Simulation summary

## AgPS3 (110) (space group C2/m), 11.3 Å film
PBE+D3 results
remark: doubtful: it includes the strain energy of another functional's geometry
E_surf: 0.18 J/m2

## Si2CGe (11-20) (space group P3m1), 8.7 Å film
PET-OMat-S (machine-learned potential) results
E_surf: 0.75 J/m2

## Ti2NBr (11-20) (space group P-6m2), 7.7 Å film
PBE results
E_surf: 0.40 J/m2

## TaNbRu2 (space group P4/mmm), (110) surface, 8.6 Å film
PBEsol results
E_surf: 2.65 J/m2

## GaAlP2 (space group R3m), (11-20) surface, 5.8 Å film
PET-OMAD-S (machine-learned potential) results
E_surf: 0.99 J/m2

## VN (110) (space group F-43m), 7.7 Å film
MACE-MPA-0 (machine-learned potential) results
E_surf: 1.18 J/m2

## antifluorite Mg2Sn (110) (space group Fm-3m), 7.1 Å film
PBE+D3(BJ) results
remark: doubtful: it includes the strain energy of another functional's geometry
E_surf: 0.86 J/m2

## SnSeS (110) (space group Imma), 5.3 Å film
LDA results
remark: doubtful: it includes the strain energy of another functional's geometry
E_surf: 0.44 J/m2

## PdSbSe (001) (space group P2_13), 12.6 Å film
PET-OMat-S (machine-learned potential) results
E_surf: 0.38 J/m2

## Ti2NbAl3 (space group P-3m1), (10-10) surface, 11.7 Å film
MACE-MPA-0 (machine-learned potential) results
E_surf: 1.68 J/m2

## Li2ZnGeO4 (010) (space group C2/m), 5.8 Å film
MACE-MPA-0 (machine-learned potential) results
E_surf: 0.95 J/m2

## rutile WO2 (100), 4.9 Å film
LDA results
E_surf: 2.33 J/m2

## L12 Ni3Fe (111), 4.0 Å film
LDA results
E_surf: 2.56 J/m2

## Lu (11-20) (space group P6_3/mmc), 6.9 Å film
WC results
remark: doubtful: it includes the strain energy of another functional's geometry
E_surf: 1.39 J/m2

## CuV2O6 (space group P-1), (100) surface, 6.9 Å film
MACE-MPA-0 (machine-learned potential) results
E_surf: 0.30 J/m2

## norsethite BaMgC2O6 (11-20) (space group R-3m), 10.1 Å film
SevenNet-l3i5 (machine-learned potential) results
E_surf: 0.71 J/m2